Simulation summary

LaPdSn (Pnma), (101) surface by r²SCAN => r²SCAN adsorption energy E_ads of molecularly adsorbed H2O -0.96 eV
Pb3CuHf5(10-10) slab (P6_3/mcm) by r²SCAN => r²SCAN adsorption energy E_ads of molecularly adsorbed H2O -0.89 eV
Ta2S3(10-1) slab (P2_1/m) by r²SCAN => r²SCAN adsorption energy E_ads of molecularly adsorbed H2O -0.81 eV
InGd(110) slab (P4/mmm) by r²SCAN => r²SCAN adsorption energy E_ads of molecularly adsorbed H2O -0.87 eV
Ti2HfN3(103) slab (Immm) by r²SCAN => r²SCAN adsorption energy E_ads of molecularly adsorbed H2O -0.75 eV
Ir5FeMg2B2(110) slab (P4/mbm) by r²SCAN => r²SCAN adsorption energy E_ads of molecularly adsorbed H2O -0.97 eV
Sn2InCo3(0001) slab (P6/mmm) by r²SCAN => r²SCAN adsorption energy E_ads of molecularly adsorbed H2O -0.23 eV
InSb-IV (Cmcm), (001) surface by r²SCAN => r²SCAN adsorption energy E_ads of molecularly adsorbed H2O -0.35 eV
Ta3ZrC4(100) slab (I4/mmm) by r²SCAN => r²SCAN adsorption energy E_ads of molecularly adsorbed H2O -0.71 eV
Cr4Re (I4/m), (310) surface by r²SCAN => r²SCAN adsorption energy E_ads of molecularly adsorbed H2O -0.76 eV
Cr2Nb2C3(10-17) slab (R-3m) by r²SCAN => r²SCAN adsorption energy E_ads of molecularly adsorbed H2O -0.69 eV
Mo2TiB2(201) slab (P4/mbm) by r²SCAN => r²SCAN adsorption energy E_ads of molecularly adsorbed H2O -0.96 eV
HfZr5Si4 (P4/m), (001) surface by r²SCAN => r²SCAN adsorption energy E_ads of molecularly adsorbed H2O -0.92 eV
Ti6VGa5 (P2/m), (001) surface by r²SCAN => r²SCAN adsorption energy E_ads of molecularly adsorbed H2O -0.81 eV
Sc4CoRu3 (I4/mmm), (100) surface by r²SCAN => r²SCAN adsorption energy E_ads of molecularly adsorbed H2O -0.94 eV
Os2TaTi(110) slab (Fm-3m) by r²SCAN => r²SCAN adsorption energy E_ads of molecularly adsorbed H2O -1.04 eV